DFT results

Crystal; Symmetry; Theory; Remark; Energy of formation [eV/atom]
tetragonal CaCo4In6; I-42m; HSE; doubtful: it includes the strain energy of another functional's geometry; -0.14
tetragonal Ti2RuPtBi2; I-42d; MACE-MPA-0 (machine-learned potential); -; -0.38
orthorhombic Sc2Mn2FeCo3C2; Fmmm; HSE; doubtful: it includes the strain energy of another functional's geometry; 0.05
monoclinic Li4Sr4As3P; Pm; GGA-PBEsol; -; -1.03
Ag4Al3; R-3m; PET-OMat-S (machine-learned potential); -; -0.03
monoclinic Mo3WReS9Te; Cm; r²SCAN; doubtful: it includes the strain energy of another functional's geometry; -0.77
hexagonal Mg3Y3PtSi2; P-62m; GGA-PBEsol; -; -0.79
TaNb5; F-43m; GGA-PBEsol; -; 0.15
monoclinic BaPbAl4O8; Pm; SCAN; doubtful: it includes the strain energy of another functional's geometry; -3.11
hexagonal Ti4GaAlN2; P-6m2; BEEF-vdW; doubtful: it includes the strain energy of another functional's geometry; -1.14
Ti10Mn8FeRu; I4/mmm; BEEF-vdW; doubtful: it includes the strain energy of another functional's geometry; -0.32
orthorhombic Li3Ag2Cu; Amm2; LDA; doubtful: it includes the strain energy of another functional's geometry; -0.09
monoclinic Cs3KAg2SbAs; Pm; HSE; -; -0.43
NiPSe3; C2/m; GAM; "not the ground state; doubtful: it includes the strain energy of another functional's geometry"; 0.01
cubic Mg2RuH6; Fm-3m; BLYP; doubtful: it includes the strain energy of another functional's geometry; -0.30
orthorhombic W2NiB2; Immm; HSE; doubtful: it includes the strain energy of another functional's geometry; -0.45